Computed values

HSE06 hybrid DFT predicts that a thin (100)-oriented layer of BaRh2GeP (thickness of about 8 Å, with substitution of the outermost Rh by Ir) has a density of states within about 0.2 eV of the Fermi level of 0.435 states/eV per atom.

DFT (PBEsol) predicts that the (001) surface of tetragonal Rh4InSn6 [I-42m] (14.5 Å thick layer) (remark: doubtful) has a density of states within about 0.2 eV of the Fermi level of 0.379 states/eV per atom.

DFT-LDA predicts that a neutral boron vacancy in trigonal Ga3BN2P2 [P3m1] (32-atom host supercell) has a density of states within about 0.4 eV of the Fermi level of 0.128 states/eV per atom.

r2SCAN meta-GGA gives a neutral barium vacancy in tetragonal BaPtIrGe2 [I-4m2] (25-atom simulation cell, with respect to the elemental phases) a formation energy of 2.59 eV.